Task: estimate the r²SCAN+rVV10 result for Hg2TeSe (R3m).
Answer: bulk modulus 47 GPa

Q: What does r²SCAN+rVV10 give for Mg$_{2}$HfSe$_{4}$ (P4$_{1}$22)?
A: The bulk modulus is 62 GPa.

Task: estimate the r²SCAN result for Y$_{2}$Ta$_{3}$Ge$_{4}$ (Pnma).
Answer: bulk modulus 143 GPa

Task: estimate the r²SCAN+U+rVV10 result for the (1 2 1) surface of VO$_{2}$(OH) (P$\bar{1}$) (remark: perhaps lowered by a distortion).
Answer: surface energy 0.5 J/m²

Q: What does r²SCAN give for a NiZnAs(2 1 1) slab (P4/nmm) (spin-paired calculation)?
A: The surface energy is 0.9 J/m².

Task: estimate the r²SCAN+rVV10 result for LiAgSiS$_{3}$ (P2$_{1}$/c).
Answer: energy above competing phases 46 meV/atom and cohesive energy 3.93 eV/atom

Q: What does r²SCAN, against HSE06's band edges give for interstitial H in AgCuZnSiTe4 (Pc)?
A: The defect's donor level, below the conduction-band bottom is 0.84 eV, the defect's deepest level, from the nearer band edge is 0.26 eV, the defect's acceptor level, above the valence-band top is 0.26 eV and the formation energy of interstitial H⁺ at the valence-band top is 1.43 eV.

Q: What does r²SCAN give for Mg$_{4}$AgPb$_{3}$ (P4/mmm)?
A: The shear modulus is 11 GPa and the Young's modulus is 30 GPa.

Task: estimate the r²SCAN+rVV10 result for an IrF$_{3}$(1 1 1) slab (Im$\bar{3}$) (remark: may be polar).
Answer: surface energy 1.2 J/m²

Task: estimate the r²SCAN result for Ga$_{2}$C$_{4}$H$_{12}$Te$_{2}$IBr (P1).
Answer: volume 16 Å³ per atom

Task: estimate the r²SCAN+rVV10 result for SnSe$_{2}$ (I$\bar{4}$2d).
Answer: net moment 0.0 μB per atom

Task: estimate the r²SCAN result for Ti$_{4}$NbC$_{4}$ (I4/m).
Answer: shear modulus 159 GPa and Young's modulus 384 GPa

Q: What does r²SCAN+rVV10 give for PbLa2Sb2Te3 (P4/nmm)?
A: The volume is 32 Å³ per atom.

Task: estimate the r²SCAN+U result for Ba4Ni3Cr(P2O7)4 (P1) (remark: the magnetic order is undecided).
Answer: largest atomic moment 3.12 μB, magnetisation 0.12 T and lead of parallel spins over the best other order -3 meV per magnetic atom

Q: What does r²SCAN+U give for MgCo$_{3}$Al$_{8}$O$_{16}$ (P$\bar{4}$m2)?
A: The net moment is 0.0 μB per atom.

Q: What does r²SCAN give for Co2DyGa (Pmma)?
A: The volume is 16 Å³ per atom.